First-principles data

Crystal, Space group, Theory, Opposite-spin valence band edge below the VBM [eV], Absolute difference between majority- and minority-spin CBM energies [eV]
RaS3V, Cmc21, r2SCAN, 0.66, 0.13
Cs2CoNbS4, P-1, r2SCAN+rVV10, 0.76, 0.45
RbS8V5, Cm, r2SCAN, 0.13, 0.23
Br8Sr3V, C222, r2SCAN+U+rVV10, 1.54, 0.46
La4MnO13Si3, P63, r2SCAN+U, 0.65, 0.11
CaO12P4V, C2/c, r2SCAN+U, 3.57, 0.11
MoO6Sr2Y, P21/c, r2SCAN+U, 1.85, 0.53
S3SbV, Pnma, r2SCAN+rVV10, 0.75, 0.15
Br6KPbSn, P-31c, r2SCAN+rVV10, 1.21, 2.34
AlCrO6U, P-31c, r2SCAN+U, 0.79, 0.09
Sc2V2O7, C2/m, r2SCAN+U, 2.62, 1.23
Fe4MgNiO8, R3m, r2SCAN+U, 0.77, 0.45